ordered Hf0.5Zr0.5C (space group P-6m2)
functional: r2SCAN
remark: doubtful: it includes the strain energy of another functional's geometry
heat of formation: -0.91 eV per atom

AgIr (space group P4/mmm), 1 + 1 superlattice
functional: PBE
heat of formation: 0.57 eV per atom

Li2Cu2TiS4 (space group Cm), 2/2 superlattice
functional: r2SCAN
remark: doubtful: it includes the strain energy of another functional's geometry
heat of formation: -1.12 eV per atom

NbW3 (space group R-3m)
functional: PET-OMat-S (machine-learned potential)
heat of formation: -0.04 eV per atom

KTlTeCl6 (space group F-43m), 1/1 superlattice
functional: r2SCAN
heat of formation: -1.20 eV per atom

Pb2MnSe2Te (space group P3m1)
functional: PET-OMat-S (machine-learned potential)
heat of formation: -0.41 eV per atom

ScNbRuFe (space group P4mm)
functional: PBE
remark: doubtful: it includes the strain energy of another functional's geometry
heat of formation: -0.32 eV per atom

BaSrZrSnO6 (space group Pmm2), 2/2 superlattice
functional: PBE
heat of formation: -2.74 eV per atom

SnPbSSe (space group P3m1), 3 + 3 superlattice
functional: PET-MAD-S 1.6 (machine-learned potential)
heat of formation: -0.50 eV per atom

CdMg3Se4 (space group Cm)
functional: PET-MAD-S 1.6+D3(BJ) (machine-learned potential)
heat of formation: -1.29 eV per atom

Li4Ag2BiSb (space group P-4m2), 2/2 superlattice
functional: PET-OMat-S (machine-learned potential)
heat of formation: -0.40 eV per atom

ordered Cd0.5Hg0.5Te (space group P3m1)
functional: SevenNet-0+D3(BJ) (machine-learned potential)
heat of formation: -0.23 eV per atom